DFT results

Calculations on MgSiF₆ [P312] with DD-r²SCANH yield an energy by which the lowest direct gap exceeds the band gap with the DD-r2SCANH functional of 0.02 eV.
Calculations on IrTeBr [P3m1] with DD-r²SCANH with spin-orbit coupling yield an energy by which the lowest direct gap exceeds the band gap with the DD-r2SCANH functional of 0.45 eV.
With DD-r²SCANH with spin-orbit coupling, we obtain for Ba2MgCl6 [Fm-3m] an energy by which the lowest direct gap exceeds the band gap with the DD-r2SCANH functional of 0.00 eV.
Calculations on defect chalcopyrite ZnGa₂S₄ [I-4] with DD-r²SCANH with spin-orbit coupling yield an energy by which the lowest direct gap exceeds the band gap with the DD-r2SCANH functional of 0.00 eV.
With DD-r²SCANH with spin-orbit coupling, we obtain for Mg₂ScTaO₆ [R3] an energy by which the lowest direct gap exceeds the band gap with the DD-r2SCANH functional of 0.17 eV.
With DD-r²SCANH with spin-orbit coupling, we obtain for SrPbLuTaO₆ [R3] an energy by which the lowest direct gap exceeds the band gap with the DD-r2SCANH functional of 0.09 eV.
With DD-r²SCANH with spin-orbit coupling, we obtain for vacancy-ordered double perovskite Rb₂PtBr₆ [Fm-3m] an energy by which the lowest direct gap exceeds the band gap with the DD-r2SCANH functional of 0.11 eV.
Calculations on CsRb₂BiF₆ [R3] with DD-r²SCANH with spin-orbit coupling yield an energy by which the lowest direct gap exceeds the band gap with the DD-r2SCANH functional of 0.03 eV.
With DD-r²SCANH with spin-orbit coupling, we obtain for Li₅CuO₄ [C2/m] an energy by which the lowest direct gap exceeds the band gap with the DD-r2SCANH functional of 0.45 eV.
With DD-r²SCANH with spin-orbit coupling, we obtain for K₃La₃Te₂S₄ [R-3m] an energy by which the lowest direct gap exceeds the band gap with the DD-r2SCANH functional of 0.78 eV.
Calculations on BaGa2Se4 [I422] with DD-r²SCANH with spin-orbit coupling yield an energy by which the lowest direct gap exceeds the band gap with the DD-r2SCANH functional of 0.41 eV.